Calculated properties

| Crystal | Space group | System | Method | Remark | Result |
|---|---|---|---|---|---|
| Hf1 O8 Si1 Ti2(010) slab | Cmm2 | 9.7 Å thick | LDA | - | electron affinity (EA) 6.09 eV |
| N2 V1 Y1 | P6_3/mmc | neutral Y vacancy, cell size N_atoms = 32 | PBEsol+DMFT | - | largest long-lived d-shell local moment in the paramagnetic state 0.254 μ_B; max. instantaneous d moment 1.729 μ_B |
| Al2 As1 Ga2 P3 | P3m1 | - | r2SCAN | - | calculated widest DOS gap near the Fermi level E_F 1.722 eV; calculated energy gap between occupied and unoccupied states 1.722 eV |
| Cu1 In4 Pd1(100) slab | I422 | 6.6 Å thick | r2SCAN | - | average nearest-neighbor distance ⟨d_NN⟩ 2.719 angstrom; extent of the slab's atomic coordinates along the surface normal 5.650 angstrom; smallest interatomic separation 2.696 angstrom |
| Mg1 Zr3 | Fmmm | - | r2SCAN | - | lattice parameter along the a axis 6.272 angstrom; cell parameter along the b axis 6.277 angstrom; c-axis length 9.143 angstrom; ρ 5.499 g/cc; average nearest-neighbor distance ⟨d_NN⟩ 3.136 angstrom; mean nearest-neighbour (NN) distance of magnesium for a coordination number of 12 3.169 angstrom |
| Co6 Fe1 Ga3 | P2_1/m | - | PBEsol | without LO-TO splitting | highest phonon wavenumber at q = 0 (without LO–TO splitting) 296 1/cm |
| As2 Cs3 Na3 | R-3m | substitutional Pb impurity at the Na site, on 1 of 12 sublattice sites | LDA | doubtful: the moment doesn't fit the electron count, so bands are partly filled on this k-mesh | total spin moment per cell 1.998 μ_B; largest local spin magnetic moment μ_spin 0.575 μ_B |
| As2 Ni8 Sn1(001) slab | P-1 | 12.0 Å thick | r2SCAN | - | WF 4.83 eV |
| Co2 Cu3 Ni1(11-20) slab | P3m1 | 3.7 Å thick | PBEsol+DMFT | - | largest long-lived d-shell local moment in the paramagnetic state 1.573 μ_B; max. instantaneous d moment 1.843 μ_B; QP mass enhancement 5.241 |
| NiCu7Zn4 | P-1 | Pt substituting for Cu (next to 7 Cu, 2 Ni and 3 Zn), 1 in 14 | r2SCAN | - | lattice parameter along the a axis 4.516 angstrom; cell parameter along the b axis 5.139 angstrom; c-axis length 6.799 angstrom; average nearest-neighbor distance at the 12-coordinate dopant site 2.608 angstrom; relative change in volume per atom 1.590 % |
| Ge2 Ru2 Yb1 | I4/mmm | - | r2SCAN | doubtful | near-Fermi-level density of states (DOS, window half-width ≈ 0.4 eV) 3.002 states/eV per atom |
| LiCu2TaSeS3 | Cm | - | PBEsol | - | ρ 4.486 g/cc; average nearest-neighbor distance ⟨d_NN⟩ 2.339 angstrom; lattice parameter along the a axis 7.680 angstrom; cell parameter along the b axis 7.825 angstrom; c-axis length 6.042 angstrom; conventional-cell β 91.97 deg |
| Mo1 Nb1 W1(110) slab | C2/m | 7.8 Å thick | WC | doubtful: it includes the strain energy of another functional's geometry | γ_surf 3.39 J m⁻² |
| Ca1 Cu1 Mg1(100) slab | Pbcm | 11.4 Å thick | MACE-MPA-0 (machine-learned potential) | - | γ_surf 0.55 J m⁻² |
| Cd1 Te1(010) slab | Pbca | 13.8 Å thick | HSE06 | - | average nearest-neighbor distance ⟨d_NN⟩ 2.795 angstrom; extent of the slab's atomic coordinates along the surface normal 11.82 angstrom; smallest interatomic separation 2.768 angstrom |
| CrFeSb4 | P2/m | (110) surface, 8.3 Å film | PBEsol | - | total magnetic moment per atom 0.56 μ_B/atom |